First-principles data

With HSE06, we obtain for F_i diffusion in Si (diamond-cubic, 1+ charge state) (remark: At the lowest form or the saddle a carrier is only weakly bound, and spreads over much of the supercell; not checked against measurements) an energy barrier for migration in three dimensions of 2.03 eV.
Calculations on La_i diffusion in tetragonal VLaO4 (ion charge: 3, path: the easiest) with HSE06 on a learned potential's paths yield an E_mig of 0.07 eV.
With HSE06, we obtain for the Li–vacancy pair moving on the Zn sublattice in cubic ZnS (F-43m) (zinc-blende, 3- charge state) (remark: The guest and the vacancy have formal charges of one sign, so they may repel, and be kept together only by the definition) a 3D migration energy barrier Em of 1.18 eV and a highest solute-jump saddle-point energy Esp of 0.56 eV.
Calculations on Ar_i diffusion in tetragonal SnO (P4/nmm) (tetragonal, neutral charge state) with HSE06 (remark: The lowest form's or the saddle's largest moves, in the smaller cell and then in HSE06, add up to over 0.8 Å, so HSE06's value is less sure) yield a migration barrier in the (0 0 1) plane of 0.13 eV.
With r2SCAN on a learned potential's paths, we obtain for vacancy-mediated Mn self-diffusion in tetragonal Mn2B (path: the easiest) an E_mig of 1.67 eV.
With r²SCAN, we obtain for the N–vacancy pair moving on the O sublattice in hexagonal ZnO (P63mc) (wurtzite, 1+ charge state) a migration barrier in the (0 0 1) plane of 1.49 eV, a highest solute-jump saddle-point energy Esp of 1.11 eV and a three-dimensional diffusion barrier (upper limit) of 1.64 eV.
With r²SCAN, we obtain for the Cl–vacancy pair moving on the S sublattice in hexagonal WS2 (P63/mmc) (bulk 2H, 1+ charge state) (remark: At the highest saddle the closed shell isn't the lowest electronic state) a barrier to migration along, but not necessarily only along, [1 0 0] of 3.24 eV, a highest solute-jump saddle-point energy Esp of 2.97 eV and a three-dimensional diffusion barrier (upper limit) of 5.35 eV.
Calculations on Cu_i diffusion in cubic BAs (F-43m) (zinc-blende, 1+ charge state) with r²SCAN yield a 3D migration energy barrier Em of 1.16 eV.